Computed values

formula & space group & method & result & lab value \\
\hline
monoclinic AuRhS2 (gold rhodium sulfide) & C2/c & r2SCAN shifted to the HSE06 gap & RI at 589 nm (close to the ab-plane normal) 4.04; principal refractive index at 589 nm (9° from a) 4.99; RI at 589 nm (along b) 4.77 & - \\
monoclinic PbLuF5 (lead lutetium fluoride) & C2/c & r2SCAN shifted to the HSE06 gap & principal refractive index at 589 nm (39° from a) 1.73; RI at 589 nm (along b) 1.74; index of refraction at 589 nm for light polarized 42° from the c-axis 1.75 & - \\
monoclinic AgPuF5 (silver plutonium fluoride) & C2/c & r2SCAN shifted to the HSE06 gap & RI at 589 nm (along b) 1.72; index of refraction at 589 nm for light polarized 32° from the c-axis 1.76; principal refractive index at 589 nm (29° from a) 1.87 & - \\
trigonal CsO8S2Tc & P-3 & r2SCAN shifted to the HSE06 gap & refractive index perpendicular to the c axis at 589 nm 1.76; refractive index along the c axis at 589 nm 1.70 & - \\
orthorhombic iodine & - & r2SCAN+rVV10 shifted to the HSE06 gap & n (E ∥ a, λ = 589 nm) 1.92; RI at 589 nm (along b) 5.36; refractive index along the c axis at 589 nm 7.29 & refractive index = 3.34 (at 1800 nm) \\
monoclinic C10H11CrNO2 & P21/m & r2SCAN+rVV10 shifted to the HSE06 gap & RI at 589 nm (along b) 1.84; principal refractive index at 589 nm (21° from a) 1.86; index of refraction at 589 nm for light polarized 27° from the c-axis 1.99 & - \\
tetragonal GeMnO4 & I41md & r2SCAN+U shifted to the HSE06 gap & refractive index perpendicular to the c axis at 589 nm 2.46; refractive index along the c axis at 589 nm 2.62 & - \\
monoclinic Rb3LaU2Te6 (rubidium lanthanum uranium telluride) & C2/m & r2SCAN+rVV10 shifted to the HSE06 gap & refractive index at 589 nm in a direction 21° from the b axis 2.34; index of refraction at 589 nm for light polarized 39° from the c-axis 2.38; principal refractive index at 589 nm (31° from a) 2.50 & - \\